DFT results

CoNiBeSi (F-43m, No. 216) by r2SCAN, Reuss's bound at 300 K → bulk modulus (Reuss bound) at room temperature calculated with r²SCAN 207 GPa
SrNiCdSi (Cmcm) by a learned potential, on a structure that the potential relaxed and DFT didn't → mean atomic volume of the structure optimised with a machine-learned potential and not with DFT 21.02 Å3/atom, MLFF formation energy E_form of the MLFF-optimised structure without DFT re-optimisation -0.402 eV atom⁻¹, energy relative to competing phases from a machine-learning potential, on a geometry optimized with the potential but not with DFT 68 meV/atom
Zr2TiN3 (I4/mmm, No. 139) by PBEsol → intrinsic resistivity at 300 K 24.2 μΩ-cm
UB2O6 (uranyl metaborate) (C2, No. 5), temperature: 300 by Boltzmann equation in r2SCAN+rVV10 → average κL at room temperature (BTE, r2SCAN) 4.72 W/m-K
AgBiI4 (Imma) by r2SCAN → ε∞ 5.98
UHf2C3 (Immm, No. 71) by r2SCAN → net magnetization 0.00 μB/atom
MoReB2 (I41md) by r2SCAN → bulk modulus (K) 348 GPa, modulus of rigidity (G) 151 GPa, Young's modulus of elasticity 396 GPa
YZrSb (I4/mmm, No. 139) by r2SCAN+rVV10 → heat of formation -0.95 eV atom⁻¹
Rh2Sb (Fm-3m, No. 225) by r2SCAN → r2SCAN resistivity of a square wire of width 8 nm at room temperature 20.5 μΩ-cm
Rb2NaY(BO3)2 (P-3m1, No. 164) by HSE06, of the electrons alone, at long wavelengths → birefringence 0.092, real part of the refractive index 1.657
Bi2ZrB2O8 (R-3m, No. 166) by r2SCAN+rVV10 → net magnetization 0.00 μB/atom
SbBO4 (I-4, No. 82) by r2SCAN → electron effective mass for density of states calculations 0.60 m_e, minimum directional electron effective mass 0.55 m_e, heaviest principal electron mass 0.65 m_e, energy separation to the next conduction band at the CBM 4.31 eV, hole density-of-states effective mass 19.69 m_e, mh* along the lightest direction 4.97 m_e
Sb2O2(CO3) (Pc) by r2SCAN → crystallographic density Dx 5.10 g/cm3, E_compound − E_competing phases 11 meV/atom, cohesion energy 4.74 eV atom⁻¹
Ba3Au (Cmcm, No. 63) by PBEsol → heat of formation -0.37 eV atom⁻¹
RbPb2Br5 (I4/mcm, No. 140) by r2SCAN+rVV10 → net magnetization 0.00 μB/atom
POBr9 (P-1) by r2SCAN+D4 → average volume per atom 32.6 Å3/atom
BaPbHf2S6 (Pmn21, No. 31) by r2SCAN+rVV10 → crystallographic density Dx 6.29 g/cm3, E_compound − E_competing phases 29 meV/atom, cohesion energy 5.45 eV atom⁻¹
SnGeS2 (Pmc21, No. 26) by HSE06 → calculated Eg 1.44 eV
Tc2FeGe (Fm-3m, No. 225) by r2SCAN → heat of formation -0.10 eV atom⁻¹
Bi2WO6 (bismuth tungsten oxide) (Aea2, No. 41) by r2SCAN → ε∞ 5.67, wavenumber of the lowest optical phonon at the Γ point -34 cm^-1, max. Gamma-point phonon frequency (incl. LO/TO splitting) 990 cm^-1
AlICl6 (C2) by HSE06 → calculated direct band gap 3.52 eV
SrScBO4 (Pnma, No. 62), temperature: 300 by Boltzmann equation in PET-MAD, on a structure that the potential relaxed and DFT didn't → coherence fraction κC/κL at room temperature (MLIP, BTE) 6 %, 4ph share of the total scattering rate of heat-carrying phonons at room temperature (phonon BTE with an ML potential) 8 %, MLIP-BTE mean free path Λ50 at 50% thermal conductivity accumulation at room temperature 18.3 nm
Zr2P3S (P4mm, No. 99) by r2SCAN → average volume per atom 17.0 Å3/atom
Nb3P2Se5 (I4mm, No. 107) by r2SCAN → heat of formation -0.79 eV atom⁻¹